Computed values

reactant complex of the gas-phase abstraction Ru(cymene)(tmm) + H → Ru(cyclo[C(CH(CH2)(CH3))CHCHC(CH3)CHCH])(tmm) + H2, doublet; cymene: p-cymene, tmm: trimethylenemethane by PBE0-D3(BJ)//ωB97X-D3(BJ) (remark: not checked against measurements) => enthalpy relative to the separated reactants at 298 K -1.3 kJ/mol
entrance-channel complex for gas-phase formation of SiH<sub>2</sub>ISiH<sub>2</sub>I from SiH<sub>2</sub>I<sub>2</sub> and SiH<sub>2</sub> by insertion, calculated as a singlet by PBE0-D3(BJ)//ωB97X-D3(BJ) (remark: not checked against measurements) => enthalpy relative to the separated reactants at 298 K -101.7 kJ/mol
product complex of the gas-phase reaction Hf(N(CH3)2)3Cp + SiH3OH → Hf(N(CH3)2)2(OSiH3)Cp + HN(CH3)2, singlet; second reactant: a molecular model of a lone silanol, in its smallest model; surface modeled: silica by r²SCAN-D4//ωB97X-D3(BJ) (remark: not checked against measurements) => enthalpy relative to the separated reactants at 298 K -133.9 kJ/mol
reactant complex of the gas-phase reaction Hf(CH3)2Cp2 + Si(O)(OSiH3)2 → Hf(OSi(CH3)(OSiH3)2)(CH3)Cp2, singlet; second reactant: a molecular model of a silanone, which is an Si=O; surface modeled: silica by ωB97M-V//ωB97X-D3(BJ) (remark: not checked against measurements) => enthalpy relative to the separated reactants at 298 K -90.5 kJ/mol
the reactant complex of the gas-phase protolysis WCl6 + N2H4 → W(NH2NH)Cl5 + HCl, singlet by PW6B95-D3(BJ)//ωB97X-D3(BJ) (remark: not checked against measurements) => enthalpy relative to the separated reactants at 298 K -30.1 kJ/mol
exit-channel complex of the gas-phase MoBr<sub>4</sub> + SiH<sub>3</sub> → MoBr<sub>3</sub> + SiH<sub>3</sub>Br abstraction, total spin 3/2 by PBE0-D3(BJ)//ωB97X-D3(BJ) (remark: not checked against measurements) => enthalpy relative to the separated reactants at 298 K -122.7 kJ/mol
product complex of the gas-phase reaction Hf(CH3O)(MeCp)2(CH3) + B(OH)(OSiH3)2 → Hf(OB(OSiH3)2)(MeCp)2(CH3) + CH3OH, singlet; second reactant: a molecular model of boron's hydroxyl; surface modeled: silica by ωB97M-V//ωB97X-D3(BJ) (remark: not checked against measurements) => enthalpy relative to the separated reactants at 298 K -59.5 kJ/mol
the reactant complex of the gas-phase ligand exchange ScCl3 + Al(CH3)3 → Sc(CH3)Cl2 + Al(CH3)2Cl, singlet by r²SCAN-D4//ωB97X-D3(BJ) (remark: not checked against measurements) => enthalpy relative to the separated reactants at 298 K -82.3 kJ/mol
intermediate in the gas-phase ligand-exchange reaction YCl<sub>3</sub> + Al(CH<sub>3</sub>)<sub>3</sub> → Y(CH<sub>3</sub>)Cl<sub>2</sub> + Al(CH<sub>3</sub>)<sub>2</sub>Cl, spin multiplicity 1, containing both the breaking and the forming bonds by r²SCAN-D4//ωB97X-D3(BJ) (remark: not checked against measurements) => enthalpy relative to the separated reactants at 298 K -141.2 kJ/mol
product complex of the gas-phase silylation RuCp2 + SiH4 → Ru(SiH3)Cp + CpH, calculated as a singlet by r²SCAN-D4//ωB97X-D3(BJ) (remark: not checked against measurements) => enthalpy relative to the separated reactants at 298 K 35.0 kJ/mol
pre-reaction complex of the gas-phase protolysis NbF<sub>5</sub> + (CH<sub>3</sub>)<sub>3</sub>CNH<sub>2</sub> → Nb((CH<sub>3</sub>)<sub>3</sub>CNH)F<sub>4</sub> + HF, calculated as a singlet by r²SCAN-D4//ωB97X-D3(BJ) (remark: not checked against measurements) => enthalpy relative to the separated reactants at 298 K -126.8 kJ/mol
reactant adduct in the vapor-phase ligand-exchange step SiH<sub>2</sub>Cl<sub>2</sub> + AlI<sub>3</sub> → SiH<sub>2</sub>ClI + AlClI<sub>2</sub>, calculated as a singlet by PW6B95-D3(BJ)//ωB97X-D3(BJ) (remark: not checked against measurements) => enthalpy relative to the separated reactants at 298 K -38.4 kJ/mol
intermediate in the gas-phase ligand-exchange reaction MoOCl<sub>3</sub> + AlH<sub>3</sub> → MoH(O)Cl<sub>2</sub> + AlH<sub>2</sub>Cl, doublet, with both the old and the new bonds by PW6B95-D3(BJ)//ωB97X-D3(BJ) (remark: not checked against measurements) => enthalpy relative to the separated reactants at 298 K -151.0 kJ/mol
reactant complex of the gas-phase abstraction Pt(MeCp)(CH3)3 + NH2 → Pt(cyclo[C(CH2)CHCHCHCH])(CH3)3 + NH3, spin doublet by PBE0-D3(BJ)//ωB97X-D3(BJ) (remark: not checked against measurements) => enthalpy relative to the separated reactants at 298 K -11.1 kJ/mol
an intermediate of the gas-phase oxidative addition RhCp + Si2H6 → Rh(SiH3)2Cp, triplet, with both the old and the new bonds by PBE0-D3(BJ)//ωB97X-D3(BJ) (remark: not checked against measurements) => enthalpy relative to the separated reactants at 298 K -147.2 kJ/mol
intermediate along the Ir(CH<sub>2</sub>CHCH<sub>2</sub>)(CO)<sub>3</sub> + SiH<sub>4</sub> → Ir(SiH<sub>3</sub>)(CO)<sub>3</sub> + CH<sub>3</sub>CHCH<sub>2</sub> silylation pathway in the gas phase, singlet, Ir–C not yet broken, Ir–Si already formed, no other reacting bond present by PW6B95-D3(BJ)//ωB97X-D3(BJ) (remark: not checked against measurements) => enthalpy relative to the separated reactants at 298 K -29.9 kJ/mol